Task: estimate the r2SCAN molecular dynamics result for the recoil ejection of OH from the surface of hydroxylated monoclinic HfO2(-111), with 2.3 terminal OH and 2.3 bridging OH per nm² (kick along the outward normal to the group OH as a whole, which has 2 O-Hf bonds to the surface and whose O lies 1.22 Å below the highest atom, 1.31 nm² cell at 0 K, one trajectory after a recoil of 8.009 eV).
Answer: largest force drawing OH back toward the surface 3.80 eV/Å, Δz(OH) at peak force 0.80 angstrom, angle of departure from the surface normal as the recoiling OH comes clear 29 deg, parallel kinetic energy E_∥ of OH on clearing the surface 0.28 eV, internal kinetic energy E_kin,int of OH on clearing the surface 0.02 eV and total kinetic energy of the slab atoms at the moment the OH comes clear 0.46 eV